{"formula": "amorphous InGaZnO4 (cooled at 3 K/ps)", "case": "Ga atom (neighbours O at 1.80, 1.81 and 1.86 Å; H at 1.67 Å; nearest metal Zn at 3.05 Å; 1.67 Å from the defect) at an O vacancy holding two H (charge +2; as one H on metal and a hydroxyl; the missing O was bonded to 2 In, 1 Ga and 1 Zn; nearest metals Ga at 1.9 Å, Zn at 2.1 Å, In at 2.3 Å, In at 2.5 Å and Zn at 3.3 Å)", "xc": "LAK ΔSCF on r2SCAN geometries", "remark": "not checked against measurements; a learned potential made the glass; without the cell's charged background, about 0.2 eV higher per unit of positive charge", "core-level Ga 2p binding-energy shift (relative to its element's mean in the defect-free film) [eV]": 0.44}